ordered AlAs0.5Sb0.5 [P1, #1], S at the As position (S_As) (site 3 of 3), sublattice concentration 1/6 | DFT-PBE | substitution energy E_sub 0.30 eV
Ni2In3 [P-3m1], Ga substituting for In (6-fold site), 1 in 18 | DFT-PBE | substitution energy E_sub -0.35 eV
Li6ZnO4 [P42/nmc], Al substituting for Zn, 1 in 4 | DFT-PBE | substitution energy E_sub -1.34 eV
Ba2TiSnO6 [P4mm], Bi substituting for Sn, 1 in 4 | vdW-DF-cx (remark: doubtful: it includes the strain energy of another functional's geometry) | substitution energy E_sub 2.97 eV
ordered GaTe0.25Se0.75 [P3m1, #156], As at the Se position (As_Se) (site 1 of 3), +2.4% (0001) epitaxial strain, dopant fraction 1/12 | r2SCAN+rVV10 (remark: doubtful: it includes the strain energy of another functional's geometry) | substitution energy E_sub 1.19 eV
Zn3S2Se [P3m1], I substituting for Se (site 1 of 2), 1 in 8 | DFT-r2SCAN | substitution energy E_sub 2.64 eV
KIF4 [Fmmm], Te substituting for I, 1 in 4 | DFT-r2SCAN (remark: doubtful) | substitution energy E_sub -1.28 eV
Ti2P [P31m, #157], Sb at the P position (Sb_P) (site 2 of 2), sublattice concentration 1/9 | DFT-PBE (remark: doubtful: it includes the strain energy of another functional's geometry) | substitution energy E_sub 2.25 eV